First-principles data

## Ru-Al compound Ru2Al3 (space group I4/mmm, tetragonal), Mg_Al center, crystallographic Al site with multiplicity 4 and Wyckoff letter e
PBEsol + defect scattering theory results
remark: not checked against measurements
residual resistivity in the dilute limit (averaged over directions): 4.05 μΩ cm per at.%

## SiH2* -> SiH* + H* on RhSi(011) with the MnP structure, Si-terminated, in the b < a < c setting
r²SCAN+rVV10//rev-vdW-DF2 results
remark: not checked against measurements
reaction energy (each species adsorbed separately): 0.00 eV

## dissociation of adsorbed SiF3N(CH3)2 into SiF2N(CH3)2* and F* on Si-terminated NbSi2(10-12)
RPBE//rev-vdW-DF2 results
remark: not checked against measurements
reaction energy (each species adsorbed separately): -0.50 eV

## bixbyite In2O3 (space group Ia-3, cubic), F_i center, 1E20 defects/cc, defect charge -1, free-carrier scattering off
HSE06 (partly with r²SCAN force constants) + T-matrix and Boltzmann transport results
remark: the same calculation in r2SCAN missed its lab check on dopants that give free carriers; the defect's scattering is probably a little low
lattice thermal conductivity at 300 K (with only the defect's force-constant change, as if it had no mass): 12.1 W/(m K)

## gaseous MoOCl(OMe), name: chloro(methoxo)oxomolybdenum
binary-encounter-Bethe (BEB) theory on Hartree-Fock orbitals with an ωB97M-V threshold results
remark: not checked against measurements; Hartree-Fock's electronic state may differ from DFT's
total electron-impact ionization cross section at 70 eV: 12.3 Å²
total electron-impact ionization cross section at 100 eV: 12.3 Å²
total electron-impact ionization cross section at 200 eV: 10.2 Å²
total electron-impact ionization cross section at 500 eV: 6.17 Å²
total electron-impact ionization cross section at 1000 eV: 3.79 Å²

## bare RuAl(110), surface Ru atom (bonded to 6 Al and 4 Ru, and to N of the adsorbate; 0.2 Å above the adsorbate-free surface's top heavy atom) beside intact adsorbed HNMe2, coverage 1.00 per nm²
r²SCAN ΔSCF on r²SCAN+rVV10 geometries results
remark: its lab check passed, but had no case like this; its calibration, in a metal, may not carry over
core-level Ru 3d5/2 binding energy (from the Fermi level, calibrated to one measured line): 278.90 eV

## α-Al2O3 (space group R-3c, rhombohedral), W_i center, charge 0, atom: O with 4 Al at 1.85 to 2.21 Å and 1 W at 2.20 Å, 2.2 Å from the defect
HSE06 ΔSCF on r²SCAN geometries results
remark: such values missed their lab check
core-level O 1s binding-energy shift (relative to the perfect crystal): -0.33 eV

## gas-phase reaction Ta(iBu)Cl4 → TaCl4 + iBu
ωB97M(2)//PBE0-D3(BJ) results
bond dissociation enthalpy at 298 K: 226.1 kJ/mol

## N2 as a molecular interstitial in an amorphous oxide with cation composition In:Ga = 2:1, E_F at the CBM, relative to N2 gas
HISS results
remark: a learned potential made the glass; not checked against measurements; without dispersion
standard deviation over sites beside voids of the formation energy (charge 0): 0.68 eV

## amorphous SiO2 with 4.1 OH per nm², (ethylcyclopentadienyl)(pyrrolyl)ruthenium adsorbed on a full inhibitor layer of bis(dimethylamino)dimethylsilane (bound by SiMe2(NMe2)2 + H* → SiC4H12N* + C2H7N; 2.1 per nm²), less one molecule per cell,, 1.45 nm² cell, gas at 10 Pa
transition-state theory on optB88-vdW//r²SCAN+rVV10 results
remark: not checked against measurements; one patch of a glass that a learned potential made; the reference layer relaxed to a lower form; the slab has a lower form; with estimated vibrations
log10 of the equilibrium fractional coverage by the intact molecule, ignoring reactions (250 °C): -1.7

## Si-O hydrolysis step in acidic wet etching of SiO2 (modeled by the Si(OH)2F-OSiH3 cluster) with aqueous H3O⁺, 6 additional explicit water molecules, 1 M etchant, associative mechanism
ωB97M-V/C-PCM//B3LYP-D4 results
remark: this method missed its lab check; the change with temperature is unreliable; probably too high, as the hydronium must stay beside the bond
log10 of the Eyring rate per bond in s⁻¹ (80 °C, 1 mol/L of etchant): -0.8
log10 of the Eyring rate per bond in s⁻¹ (160 °C, 1 mol/L of etchant): -0.4

## clean surface of InGaZnO4 in the amorphous phase, surface Zn atom (bonded to 3 O, and to Cl of the adsorbate; 1.7 Å below the adsorbate-free surface's top heavy atom) beside intact adsorbed HfCl4, surface concentration Γ = 0.86 nm⁻²
HSE06 ΔSCF on r²SCAN+rVV10 geometries results
remark: its lab check passed, but had no case like this; one small patch, and a learned potential made the glass
core-level Zn 2p3/2 binding-energy shift (relative to the substrate's own line): 0.60 eV

## 4H-SiC (space group P6_3mc, hexagonal), B_i center, 4H polytype, charge +3, C3v symmetry, local vibrational mode: the highest of 2, in a phonon gap
r2SCAN results
remark: its lab check passed, but had no case like this
isotope shift of the harmonic wavenumber (¹⁰B in place of ¹¹B at the defect's B): 6.9 cm-1

## dissociative electron attachment to gas-phase VOCl2 yielding VCl2⁻ + O
ωB97M-V//ωB97X-D3(BJ) results
remark: not checked against measurements; unsure, as CCSD(T) disagrees
thermochemical threshold energy at 0 K: 3.91 eV

## gaseous BCl2(acac), acac: acetylacetonato
PBE0-D3(BJ) results
shortest B-Cl distance (centre to ligand): 1.812 Å
longest B-Cl distance (centre to ligand): 1.838 Å
B-O distance (centre to ligand): 1.490 Å
intrinsic atomic orbital charge on the central B: 0.37 e
Bader charge on the central B: 2.21 e

## gas-phase dissociative attachment (e + Pt(CO) → CO + Pt⁻)
r²SCAN-D4//ωB97X-D3(BJ) results
remark: not checked against measurements; includes a large, rough spin-orbit shift
thermochemical threshold energy at 0 K: 1.25 eV

## bare Si(100), with buckled dimers (p(2×2)), reaction SiH4 → SiH3* + H*, 1.18 nm² cell, gas at 10 Pa
transition-state theory on HSE06-D3(BJ)//r²SCAN+rVV10 results
remark: r2SCAN+rVV10 missed its lab check on sticking probabilities; a lower path may exist
log10 of the net rate per site in s⁻¹, ignoring competing reactions (150 °C): 4.0
log10 of the net rate per site in s⁻¹, ignoring competing reactions (250 °C): 3.6
log10 of the net rate per site in s⁻¹, ignoring competing reactions (350 °C): 3.3
log10 of the net rate per site in s⁻¹, ignoring competing reactions (450 °C): 3.1

## amorphous In-Ga-O with In:Ga = 1:5, O atom (bonded to 3 Ga; 3.43 Å from the defect) at interstitial H (charge -1; as H on metal; nearest metals Ga at 1.6 Å, Ga at 2.6 Å, Ga at 3.1 Å, Ga at 3.2 Å and Ga at 3.3 Å)
r2SCAN results
remark: such values missed their lab check; a learned potential made the glass; usually not the lowest form at this charge
quadrupole coupling C_Q of ¹⁷O: -5.46 MHz
field-gradient asymmetry η: 0.72

## TiN-capped fcc Cu(110) with a thin, melt-quenched cap, 44×10¹⁸ atoms/m² layer, arithmetic mean of 2 samples, lateral supercell area 108 Å²
r2SCAN results
remark: a learned potential made the layer
mean Cu-N bond length between added atoms and the substrate: 2.08 Å
mean Cu-Ti bond length between added atoms and the substrate: 2.84 Å

## an isolated pair of neutral Be and Ca atoms, lowest electronic state found, spin-unrestricted
scalar-relativistic r²SCAN results
net number of unpaired spins (0.07 Å apart): 6
net number of unpaired spins (0.1 Å apart): 4
net number of unpaired spins (0.125 Å apart): 4
net number of unpaired spins (0.15 Å apart): 2
net number of unpaired spins (0.2 Å apart): 2
net number of unpaired spins (0.25 Å apart): 2

## single Co atom adsorbed on clean GaN(10-10)
r²SCAN+rVV10 results
remark: this method missed its lab check on metal adatoms; functionals disagree on its spin
adsorption energy from the free atom (negative if bound): -2.801 eV

## niobium nitride (NbN) (space group P-6m2, hexagonal), W_Nb center, element-rich limits at μ_i = μ_i(pure element) or where a vacancy formation energy reaches zero, other compounds neglected
r2SCAN results
remark: not checked against measurements
solution energy (Nb-rich, W from bulk W): 1.50 eV
solution energy (N-rich, W from bulk W): -1.15 eV

## tetragonal Hf0.5Zr0.5O2:C (P42/nmc, C at 3.12% of cations), relaxed lattice parameters and positions (zero stress), one Zr16Hf15CO64 SQS, no configurational averaging
r²SCAN+rVV10 results
remark: the tetragonal cell is distorted, and is tetragonal only on average
density: 8.004 g/cm³
effective polar phonon frequency: 242 cm-1

## glassy TiSi2O6, reaction Ti-O + H2O → Ti-OH + H-O of one molecule with one Ti-O bond, single typical site, bond length 1.8 Å, target Ti coordination: 5 O, leaving O coordination: 1 Si and 1 Ti, angle to the bond at O: 123°
PBE0-D3(BJ) on r²SCAN+rVV10 geometries results
remark: barely checked against measurements; a learned potential made the glass; other bonds change too; probably about 0.2 eV too low, to judge by coupled cluster on molecules; the search is unsure in glasses with a metal; includes the molecule's move from another atom, where it may react more easily; the attacked bond doesn't fully break; a higher saddle may lie on the way
activation barrier (from the molecule's lowest state beside the bond): 1.22 eV

## amorphous phase of In-Ga-Zn-O with 10:1:1 cation stoichiometry, Ga atom (bonded to 5 O at 1.85 to 2.09 Å), quenched structure 4, no defects
LAK on r²SCAN geometries results
remark: such values missed their lab check; a learned potential made the glass
quadrupole coupling C_Q of ⁷¹Ga: 11.6 MHz

## H interstitial in amorphous In-Zn-O (In:Zn = 1:2), averaged over samples, E_F at the CBM, relative to ½H2
HSE06 results
remark: a learned potential made the glass; the activation energy is too high, to judge by measurements
lowest formation energy plus long-range migration barrier (charge +1): 0.04 eV

## the reaction Mo(OH)Cl2* → MoCl2* + OH* on Mo/N-terminated β-Mo2N(001)
harmonic transition-state theory on r²SCAN+rVV10//rev-vdW-DF2 results
remark: the same calculation in rev-vdW-DF2 missed its lab check on barriers
log10 of the forward rate constant in s⁻¹ (200 °C): 6.4
log10 of the forward rate constant in s⁻¹ (300 °C): 7.6
log10 of the forward rate constant in s⁻¹ (400 °C): 8.4
log10 of the backward rate constant in s⁻¹ (300 °C, per site at unit coverages): 10.0

## gas-phase silylation Sc(MeCp)3 + SiH4 → Sc(MeCp)2(SiH3) + MeCpH, MeCpH: 1-methylcyclopentadiene
r²SCAN-D4//ωB97X-D3(BJ) results
remark: not checked against measurements
reaction enthalpy at 298 K: 95.0 kJ/mol

## HfO2(-111) (monoclinic, hydroxylated, 2.3 terminal OH nm⁻² + 2.3 bridging OH nm⁻²), C atom (bonded to H, 2 C and Ru, and to Hf of the surface) of intact adsorbed RuCp2, surface concentration Γ = 0.76 nm⁻²
PBEsol ΔSCF on r²SCAN+rVV10 geometries results
remark: not checked against measurements
core-level C 1s binding-energy shift (relative to C bonded to H, 2 C and Ru in gaseous RuCp2): -0.44 eV

## gaseous In(SiF2CH3)(CH3)2
ωB97X-D3(BJ) results
dipole moment: 2.42 D

## an extra Al atom in amorphous SiO2 with one OH group to six Si, charge +1, mean over cells' lowest sites
r2SCAN results
remark: the glass is a bond-switching model
Bader charge of Al: 2.54 e
net spin moment: 0 μB

## Hf adatom on the Al-terminated D0_22-Al3Hf(112) surface, lowest-energy displacement pattern found for the top atoms in the termination's own unit cell
PBEsol results
remark: the same calculation in r2SCAN missed its lab check on pure metals' adatoms; its lowest form is Hf on Al's site plus Al adatom; a lower path may exist; no saddle was resolved above the path's highest minimum; the saddle point is unconfirmed
migration barrier (along [11-1]): 1.66 eV
activation energy of diffusion, formation plus migration (along [11-1], stoichiometric crystal at 300 °C): 3.35 eV
migration barrier counted from the lowest metastable state on its path (along [11-1]): 0.66 eV
migration barrier (across [11-1]): 1.56 eV
activation energy of diffusion, formation plus migration (across [11-1], stoichiometric crystal at 300 °C): 3.25 eV
migration barrier counted from the lowest metastable state on its path (across [11-1]): 0.44 eV